Calculations on Li2BaGeO4 [I-42m] with PBEsol yield a bulk elastic modulus of 83 GPa.

With PBEsol, we obtain for AlTi2 [I4/mmm] an E_form of -0.3 eV/atom.

Calculations on O6PScSr2 [Fm-3m] with RPA@r2SCAN yield an E_form of -3.1 eV/atom.

Calculations on Bi2Sn2Te5 [P-3m1] with rVV10 yield an elastic stiffness constant C13 of 25.69 GPa, an elastic stiffness constant C33 of 47.39 GPa, an elastic stiffness constant C44 of 30.38 GPa and a Hill-averaged Poisson ratio of 0.248.

Calculations on Ca3F8Hg [Pm-3m] with PBEsol yield a reciprocal of the direction-averaged inverse hole effective mass of 2.280 m₀, a Voigt–Reuss–Hill shear modulus of 34.13 GPa, a VRH Young's modulus of 90.91 GPa, an ω_max(Γ) of the simulation cell of 389.6 cm^-1, a mixing energy relative to CaF2 and HgF2 in the Fm-3m structure of 2.063 meV atom⁻¹ and a Hill-averaged Poisson ratio of 0.332.

With PBEsol, we obtain for GaH2K [Cmcm] a me* of 0.13 m₀.

With PBEsol, we obtain for AsBeK [P-6m2] (remark: doubtful) a total (electronic + ionic) dielectric constant of 10.

Calculations on CuTaTi [P4/nmm] (pressure: 9 GPa) with HISS yield a cell volume per atom of 15 Å³ per atom.

Calculations on GaNbPd [P-6m2] with PET-OMat-S (machine-learned potential) (remark: without LO-TO splitting) yield a maximum zone-center phonon frequency (no LO-TO splitting) of 233 cm^-1.

Calculations on CuInSn [R-3m] with HSE06 (remark: doubtful: it includes the strain energy of another functional's geometry) yield an E_form of 0.0 eV/atom.

With r2SCAN, we obtain for ordered Ba0.5Ca0.5ZnAl [P-3m1] a density ρ of 3.974 g cm⁻³, an average nearest-neighbour interatomic distance of 2.913 Å, a unit-cell parameter a of 4.646 Å, a unit cell dimension c of 8.095 Å and an average nearest-neighbor distance at the 3-coordinate Al site of 2.683 Å.

With r2SCAN+D3(BJ), we obtain for sodium cadmium phosphate (NaCdPO4) [I-4] (biaxial ε∥ = +1.5%, (100) plane) a mean electronic dielectric constant ε∞ of 2.446 and a directionally averaged long-wavelength refractive index of 1.564.

With PBEsol, we obtain for Hf2NbGa [P4/mmm] a cell volume per atom of 19 Å³ per atom.

With r2SCAN, we obtain for AsAuCs2 [Cmcm] (pressure: 4 GPa) a cell volume per atom of 32 Å³ per atom.

With HSE06, we obtain for ordered PbS0.2Te0.8 [R-3m] a theoretical minimum direct energy gap of 1.077 eV.

Calculations on ScTaAg8 [P4/m] with PBEsol (remark: without LO-TO splitting) yield a maximum zone-center phonon frequency (no LO-TO splitting) of 222 cm^-1.

With PET-OMat-S (machine-learned potential), we obtain for CGe5Si2 [Cmm2] (pressure: 16 GPa) a cell volume per atom of 17 Å³ per atom.

With PBEsol, we obtain for CdORb2Se2Zn [Cm] an E_form of -1.1 eV/atom.

Calculations on ordered CsCd0.5Zn0.5F3 [Fm-3m] with PET-MAD-S 1.6 (machine-learned potential) yield a cell volume per atom of 16 Å³ per atom.

With PBEsol, we obtain for 2H-CuO2Sc a lowest ω_opt(Γ) (< 0 if imaginary) of 52.08 cm^-1, an average κL at room temperature of 16.78 W m⁻¹ K⁻¹, a κL perpendicular to c at room temperature of 14.80 W m⁻¹ K⁻¹, a lattice contribution to the c-axis thermal conductivity at room temperature of 20.74 W m⁻¹ K⁻¹ and an isotopically pure lattice thermal conductivity κ_pure at room temperature, averaged over x, y and z of 17.06 W m⁻¹ K⁻¹.

With mBEEF, we obtain for AlAuS2 [P63/mmc] a reciprocal of the direction-averaged inverse hole effective mass of 0.643 m₀.

With revTPSS, we obtain for ordered Ti0.5Hf0.5Cr2 [F-43m] a cell volume per atom of 14 Å³ per atom.

With PBEsol, we obtain for Co3GaMn2 [Cmmm] a lowest ω_opt(Γ) (< 0 if imaginary) of 120.3 cm^-1.

With PET-OMat-S (machine-learned potential), we obtain for IrPt [P4/nmm] (at the lattice parameters of FePt) (remark: without LO-TO splitting) a maximum zone-center phonon frequency (no LO-TO splitting) of 235 cm^-1.